Formula & Space group & Case & Theory & Remark & Result & measured \\
\hline
delta-Ni$_{3}$Sb (100) & - & 4.3 Å thin film & vdW-DF2 & - & workfunction 4.41 eV & - \\
carobbiite (potassium fluoride) & - & (001) surface, 8.1 Å thin film & WC & doubtful: it includes the strain energy of another functional's geometry & surface energy per unit area 0.19 J/m^2 & - \\
trigonal InAl$_{2}$N$_{3}$ (11-20) & No. 156 & 6.5 Å thin film & PBE & - & E$_{vac}$ − E$_{CBM}$ 4.11 eV & - \\
trigonal AgAl & No. 156 & neutral Ag-site vacancy (V$_\text{Ag}$) (site 3 of 4), 32-atom supercell & PBEsol & - & density of electronic states g(E) within roughly 0.4 eV on either side of the Fermi level 0.339 states/eV per atom & - \\
L12 AuPd$_{3}$ (111) & No. 221 & 4.5 Å thin film & PBEsol & - & average nearest-neighbor distance 2.750 Å; vertical distance between the film's topmost and bottommost nuclei 2.405 Å; min. internuclear distance 2.742 Å & - \\
alpha-potassium tetrahydroborate & No. 216 & - & LDA & - & E$_{form}$ -0.48 eV per atom & formation enthalpy -227 kJ/mol (cubic, 298 K) \\
In2Al5 & C2/m & (100) surface, 4.5 Å film & LDA & - & surface energy per unit area 0.98 J/m^2 & - \\
orthorhombic Sc$_{2}$AlN$_{3}$ & No. 71 & neutral N-site vacancy (V$_\text{N}$) (site 1 of 2), 30-atom supercell & PBE & - & average nearest-neighbor outward relaxation at the defect site 0.071 Å; displacement d$_{max}$ of the most displaced host atom 0.129 Å & - \\
monoclinic ordered MgAl$_{0.5}$In$_{0.5}$ & No. 10 & - & r2SCAN & - & computed band-gap energy 0.00 eV & - \\
tetragonal silicon carbide (SiC) & No. 139 & N on the C site (N$_\text{C}$), +2% biaxial strain in the (001) plane, 1/16 doping & PBE+D3(BJ) & doubtful & density of electronic states g(E) within roughly 0.4 eV on either side of the Fermi level 0.076 states/eV per atom & - \\
rhombohedral ordered Hg$_{0.8}$Zn$_{0.2}$S (11-20) & No. 160 & 8.3 Å thin film & HSE06+D4 & - & E$_{vac}$ − E$_{CBM}$ 4.56 eV & - \\
monoclinic KAgSb$_{2}$S$_{4}$ (100) & No. 5 & 13.6 Å thin film & PBE+D3 & - & computed band-gap energy 1.50 eV & - \\
tetragonal WGeSi & No. 107 & - & PET-MAD-S 1.6 (machine-learned potential) & - & frequency of the lowest Γ-point optical mode (negative values denote imaginary frequencies) 188.7 1/cm & - \\
monoclinic ordered Ta$_{0.5}$Nb$_{0.5}$P & No. 7 & - & PBE & doubtful: it includes the strain energy of another functional's geometry & energy of mixing ΔE$_{mix}$ (reference states: NbP and TaP, both in space group I41md) -1.143 meV/atom & - \\
monoclinic NaLaCd$_{4}$P$_{4}$ & No. 10 & - & SevenNet-0 (machine-learned potential) & without LO-TO splitting & highest optical phonon frequency at Γ 279 1/cm & - \\
stannite copper cadmium tin selenide & - & neutral Sn interstitial (Sn$_\text{i}$), 32-atom cell, chemical potentials of the pure elements & PW91 & doubtful: it includes the strain energy of another functional's geometry & defect formation enthalpy ΔH$_{f}$ 2.44 eV & - \\
orthorhombic HfRu$_{2}$IrO$_{8}$ & No. 71 & As on the O site (As$_\text{O}$) (next to 1 Hf and 2 Ru), 1 out of 16 & PBEsol & - & lattice parameter along the a axis 5.999 Å; b 7.030 Å; cell length c 6.592 Å; ⟨d$_{NN}$⟩ (dopant site, 3-fold coordination) 2.355 Å; atomic volume change ΔΩ/Ω$_{0}$ 5.817 % & - \\
monoclinic zirconium(IV) sulfide (ZrS$_{2}$) & No. 14 & (010) surface, 12.7 Å thin film & r2SCAN & - & E$_{vac}$ − E$_{CBM}$ 3.21 eV & - \\
trigonal InGaAlAs$_{3}$ & No. 156 & neutral In-on-Al antisite defect (In$_\text{Al}$), 24-atom cell, chemical potentials of the pure elements & rVV10 & doubtful: it includes the strain energy of another functional's geometry & defect formation enthalpy ΔH$_{f}$ 0.86 eV & - \\
zircon-type ScAsO4 & I41/amd & - & PBEsol & - & E$_{form}$ -2.24 eV per atom & - \\
rosiaite-type strontium metaantimonate & - & neutral Sb-site vacancy (V$_\text{Sb}$), 27-atom cell, chemical potentials of the pure elements & PBE & doubtful & defect formation enthalpy ΔH$_{f}$ 12.38 eV & - \\
rhombohedral nickel monoaluminide (NiAl) & No. 166 & (10-10) surface, 3.9 Å thin film & MACE-MPA-0 (machine-learned potential) & - & surface energy per unit area 1.62 J/m^2 & - \\
monoclinic ZrSSe & No. 12 & two-dimensional (2D) nanosheet, layer number N = 1 & r2SCAN+D3(BJ) & doubtful: the k-points may have missed a band edge, or a crossing of bands & electron band mass 0.47 mₑ & - \\
Ag2NiSn & P4/nmm & - & r2SCAN & - & atomic volume 16.6 Å³/atom & - \\
NbW & Cmmm & (100) surface, 11.2 Å film & WC & - & surface energy per unit area 3.78 J/m^2 & - \\
trigonal ordered HgS$_{0.5}$Se$_{0.5}$ (11-20) & No. 156 & 8.5 Å thin film & SCAN & - & VBM depth below vacuum 5.73 eV & - \\
IrNi2Pt2Al5 & Cm & - & PBEsol & - & E$_{form}$ -0.77 eV per atom & - \\
δ-molybdenum mononitride & No. 186 & Ru on the Mo site (Ru$_\text{Mo}$) (site 2 of 2), 1 out of 16 & PBE & - & lattice parameter along the a axis 5.745 Å; cell length c 5.674 Å; ⟨d$_{NN}$⟩ (dopant site, 6-fold coordination) 2.223 Å; atomic volume change ΔΩ/Ω$_{0}$ -0.035 % & - \\
tetragonal ordered Hf$_{0.25}$Zr$_{0.75}$O$_{2}$ & No. 121 & Ta on the Zr site (Ta$_\text{Zr}$) (site 1 of 2), 1 out of 12 & r2SCAN+D3(BJ) & doubtful: it includes the strain energy of another functional's geometry & substitutional energy 3.47 eV & - \\
triclinic SnPbGe$_{2}$Si$_{2}$ & No. 1 & - & MS2 & - & density of electronic states g(E) within roughly 0.4 eV on either side of the Fermi level 0.211 states/eV per atom & - \\
CrB-type tungsten monoboride (001) & - & 7.8 Å thin film & PBE & - & average nearest-neighbor distance 2.062 Å; vertical distance between the film's topmost and bottommost nuclei 6.185 Å; min. internuclear distance 1.832 Å & - \\
orthorhombic MgZr$_{2}$TiBi$_{2}$ (100) & No. 71 & 4.2 Å thin film & PBE & - & surface energy per unit area 0.94 J/m^2 & - \\